Calculated properties

Task: estimate the transition-state theory on r2SCAN+rVV10 result for the reaction Al-N + H2 → Al-H + H-N of one molecule with one Al-N bond in amorphous Al₃O₃N network (at one 2.04 Å bond picked for a low transition state, with the attacked Al bonded to 1 O and 3 N, and the leaving N to 4 Al at angles of 107°, 110° and 112° to the bond) (remark: not checked against measurements; a learned potential made the glass; other bonds change too; the search is unsure in glasses with a metal; no tunnelling or back reaction).
Answer: log10 of the reaction rate constant k in s⁻¹ at 400 °C, starting from the molecular precursor state beside the bond 8.2, log10 per-bond rate (s⁻¹, equilibrated with 1 bar of gas, 400 °C) -3.6, log10 of the reaction rate constant k in s⁻¹ at 900 °C, starting from the molecular precursor state beside the bond 10.0 and log10 per-bond rate (s⁻¹, equilibrated with 1 bar of gas, 900 °C) 0.8

Task: estimate the RPBE + harmonic transition-state theory on rescaled rev-vdW-DF2 geometries and vibrations result for outward migration of O at the δ-Ni₂Si(100) surface with Ni termination (axes b < a < c, 1.9 O atoms/nm², from its most stable site up to 2.15 Å deep to that on the surface) (remark: not checked against measurements; a whole plane shifted sideways, so it may depend on the slab's size).
Answer: log₁₀ k (T = 200 °C, k in s⁻¹) 10.7, log₁₀ k (T = 300 °C, k in s⁻¹) 11.1 and log₁₀ k (T = 400 °C, k in s⁻¹) 11.4

Task: estimate the transition-state theory on r2SCAN+rVV10 result for the reaction Ti-O + CH3OH → Ti-OCH3 + H-O of one molecule with one Ti-O bond in amorphous TiO₂ network (at one 2.08 Å bond picked for a low transition state, with the attacked Ti bonded to 5 O, and the leaving O to 2 Ti at an angle of 143° to the bond) (remark: not checked against measurements; a learned potential made the glass; other bonds change too; may be several orders of magnitude too high; the search is unsure in glasses with a metal; the attacked bond doesn't fully break; no tunnelling or back reaction).
Answer: log10 of the reaction rate constant k in s⁻¹ at 25 °C, starting from the molecular precursor state beside the bond 11.3 and log10 per-bond rate (s⁻¹, equilibrated with 1 bar of gas, 25 °C) 2.3

Task: estimate the transition-state theory on r2SCAN+rVV10 result for the reaction Hf-N + H2 → Hf-H + H-N of one molecule with one Hf-N bond in amorphous Hf₂Si₂O₅N₂ network (at one 2.41 Å bond picked as typical, with the attacked Hf bonded to 5 O and 3 N, and the leaving N to 2 Si and 2 Hf at angles of 90°, 97° and 129° to the bond) (remark: not checked against measurements; a learned potential made the glass; other bonds change too; the search is unsure in glasses with a metal; rough, as the saddle's unstable mode wasn't resolved; the attacked bond doesn't fully break; the product is barely a minimum; no tunnelling or back reaction).
Answer: log10 of the reaction rate constant k in s⁻¹ at 400 °C, starting from the molecular precursor state beside the bond -2.2, log10 per-bond rate (s⁻¹, equilibrated with 1 bar of gas, 400 °C) -12.6, log10 of the reaction rate constant k in s⁻¹ at 900 °C, starting from the molecular precursor state beside the bond 3.8 and log10 per-bond rate (s⁻¹, equilibrated with 1 bar of gas, 900 °C) -4.8

Q: What does RPBE + harmonic transition-state theory on rescaled rev-vdW-DF2 geometries and vibrations give for inward diffusion of O at the Si-terminated PtSi(011) surface (axes b < a < c, 1.3 O atoms/nm², from its most stable site up to 2.37 Å deep to that 2.37 to 4.73 Å deep) (remark: not checked against measurements; metastable, as a structure with a displaced host atom lies lower)?
A: The log₁₀ k (T = 200 °C, k in s⁻¹) is -1.1, the log₁₀ k (T = 300 °C, k in s⁻¹) is 1.4 and the log₁₀ k (T = 400 °C, k in s⁻¹) is 3.1.

Task: estimate the transition-state theory on r2SCAN+rVV10 result for the reaction Si-O + CH3OH → Si-OCH3 + H-O of one molecule with one Si-O bond in amorphous SiO₂ (OH/Si = 1/6, modeled as Si₃₆O₇₅H₆) (at one 1.61 Å bond picked as typical, with the attacked Si bonded to 4 O, and the leaving O to 2 Si at an angle of 156° to the bond) (remark: not checked against measurements; the glass is a bond-switching model; may be several orders of magnitude too high; no tunnelling or back reaction).
Answer: log10 of the reaction rate constant k in s⁻¹ at 25 °C, starting from the molecular precursor state beside the bond -19.6 and log10 per-bond rate (s⁻¹, equilibrated with 1 bar of gas, 25 °C) -21.1

Q: What does transition-state theory on r2SCAN+rVV10 give for the reaction Si-O + H2 → Si-H + H-O of one molecule with one Si-O bond in amorphous ZrSiO₄ network (at one 1.65 Å bond picked as typical, with the attacked Si bonded to 4 O, and the leaving O to 1 Si and 2 Zr at angles of 98° and 139° to the bond) (remark: not checked against measurements; a learned potential made the glass; may be several orders of magnitude too high; the search is unsure in glasses with a metal; includes the molecule's move from another atom, where it may react more easily; the attacked bond doesn't fully break; no tunnelling or back reaction)?
A: The log10 of the reaction rate constant k in s⁻¹ at 25 °C, starting from the molecular precursor state beside the bond is -26.9.

Task: estimate the transition-state theory on r2SCAN+rVV10 result for the reaction Si-O + NH3 → Si-NH2 + H-O of one molecule with one Si-O bond in amorphous Zn₂SiO₄ network (at one 1.61 Å bond picked as typical, with the attacked Si bonded to 4 O, and the leaving O to 1 Si and 2 Zn at angles of 108° and 143° to the bond) (remark: not checked against measurements; a learned potential made the glass; other bonds change too; the search is unsure in glasses with a metal; includes the molecule's move from another atom, where it may react more easily; the attacked bond doesn't fully break; no tunnelling or back reaction).
Answer: log10 of the reaction rate constant k in s⁻¹ at 400 °C, starting from the molecular precursor state beside the bond 0.6 and log10 of the reaction rate constant k in s⁻¹ at 900 °C, starting from the molecular precursor state beside the bond 6.0

Task: estimate the r2SCAN+rVV10 + harmonic transition-state theory on rescaled rev-vdW-DF2 geometries and vibrations result for outward B diffusion at the RhSi(011) surface (MnP structure, Si termination) (axes b < a < c, 1.3 B atoms/nm², from its most stable site 2.15 to 4.3 Å deep to that up to 2.15 Å deep) (remark: not checked against measurements).
Answer: log₁₀ k (T = 200 °C, k in s⁻¹) 0.4, log₁₀ k (T = 300 °C, k in s⁻¹) 2.6 and log₁₀ k (T = 400 °C, k in s⁻¹) 4.1

Task: estimate the BEEF-vdW + harmonic transition-state theory on rescaled rev-vdW-DF2 geometries and vibrations result for inward diffusion of H at the Mo(100) surface (1.3 H atoms/nm², from its most stable site on the surface to that up to 2.15 Å deep, no tunneling) (remark: the same calculation in rev-vdW-DF2 missed its lab check; rough, as the saddle is mainly a motion of other atoms).
Answer: log₁₀ k (T = 200 °C, k in s⁻¹) -1.5, log₁₀ k (T = 300 °C, k in s⁻¹) 1.0 and log₁₀ k (T = 400 °C, k in s⁻¹) 2.8

Q: What does RPBE + harmonic transition-state theory on rescaled rev-vdW-DF2 geometries and vibrations give for in-diffusion of N at ferromagnetic Co(0001) (the most weakly bound atom of an adsorbed layer of 4.2 N atoms/nm² (2 per cell), with the others left on the surface, from its most stable site on the surface to that up to 2.15 Å deep) (remark: not checked against measurements; a lower route may have been missed)?
A: The log₁₀ k (T = 200 °C, k in s⁻¹) is -2.1, the log₁₀ k (T = 300 °C, k in s⁻¹) is 0.5 and the log₁₀ k (T = 400 °C, k in s⁻¹) is 2.4.

Task: estimate the transition-state theory on r2SCAN+rVV10 result for the reaction Nb-O + HBr → Nb-Br + H-O of one molecule with one Nb-O bond in amorphous Nb₂O₅ network (at one 1.94 Å bond picked as typical, with the attacked Nb bonded to 7 O, and the leaving O to 2 Nb at an angle of 166° to the bond) (remark: not checked against measurements; a learned potential made the glass; the search is unsure in glasses with a metal; the attacked bond doesn't fully break; no tunnelling or back reaction).
Answer: log10 of the reaction rate constant k in s⁻¹ at 400 °C, starting from the molecular precursor state beside the bond 11.8, log10 per-bond rate (s⁻¹, equilibrated with 1 bar of gas, 400 °C) -3.2, log10 of the reaction rate constant k in s⁻¹ at 900 °C, starting from the molecular precursor state beside the bond 12.4 and log10 per-bond rate (s⁻¹, equilibrated with 1 bar of gas, 900 °C) 0.5